formula & symmetry & system & theory & remark & result \\
\hline
ordered PbS0.25Se0.75 & P-1 & - & hybrid DFT (HSE06) & - & calculated largest eigenvalue gap in the neighborhood of the Fermi level 0.812 eV; calculated energy of the lowest unoccupied state relative to the highest occupied state 0.812 eV \\
CaIrAl4Si2 & P4/mmm & Sr substituting for Ca, 1 in 4 & DFT (PBEsol) & - & energy of substitution -0.15 eV \\
La4Ga3Sn & Pmm2 & - & HSE12s & - & average DOS within approximately ±0.4 eV of the Fermi level 0.765 states/eV per atom \\
AcLaTl2TeSe3 & Pm & - & DFT (r2SCAN) & - & bulk modulus 33 GPa \\
Y2Ga2Se & R-3m & iodine-on-selenium substitution, substitution level 1/7 & DFT (r2SCAN) & - & energy of substitution 2.06 eV \\
ordered Ga0.125Al0.875P0.875As0.125 & Cm & neutral phosphorus vacancy defect (site 7 of 7), 32-site supercell & r2SCAN+D3(BJ)-ATM & - & calculated largest eigenvalue gap in the neighborhood of the Fermi level 0.555 eV; calculated energy of the lowest unoccupied state relative to the highest occupied state 0.000 eV \\
Sc4HfRu & P4/mmm & - & PET-OMAD-S (machine-learned potential) & - & polycrystalline shear modulus in the Voigt-Reuss-Hill approximation 28.13 GPa; Young's modulus (Voigt–Reuss–Hill average) 73.86 GPa; elastic tensor component C11 141.8 GPa; elastic tensor component C12 23.01 GPa; elastic tensor component C13 53.37 GPa; elastic tensor component C33 69.11 GPa \\
Hf2Pt2Se5Te3 & Pm & Sb substituting for Se (site 3 of 5), 1 in 10 & PET-OMat-S (machine-learned potential) & doubtful: it includes the strain energy of another functional's geometry & energy of substitution 1.71 eV \\